| formula | symmetry | case | functional | remark | calculated band gap [eV] |
|---|---|---|---|---|---|
| Sb2OSTe | C2/m | - | r²SCAN+D3(BJ)-ATM | - | 0.7 |
| V2Al | Cmcm | +1% biaxial strain in the (010) plane | AM05 | - | 0.0 |
| Pb2Sn2Se2TeS | Cm | -0.8% uniaxial strain along [010] | DFT-HSE06 | - | 0.5 |
| Hf4SbC2As | P-6m2 | - | DFT-PBEsol | - | 0.0 |
| BaNi3 | R-3m | +2% uniaxial strain along [0001], other dimensions held | DFT-HSE06 | - | 0.0 |
| thortveitite-type Sc2Ge2O7 | - | -1.5% biaxial strain in the (100) plane | DD-RSH-CAM | - | 8.1 |
| Mg2Ir3Sb | P-3m1 | - | HISS+SOC | - | 0.0 |
| Sc2HfAg | P4/mmm | - | DFT-PBEsol | - | 0.0 |
| NaAlSe2 | R-3m | - | CAM-B3LYP | - | 5.3 |
| Ca2SbH | P4/nmm | - | HSE12 | - | 1.2 |
| FrCs4HBr4 | I4/m | +3% uniaxial strain along [100] | DFT-HSE06 | - | 3.7 |
| Cr2P2O7 | C2/m | - | mTASK | not the ground state | 1.5 |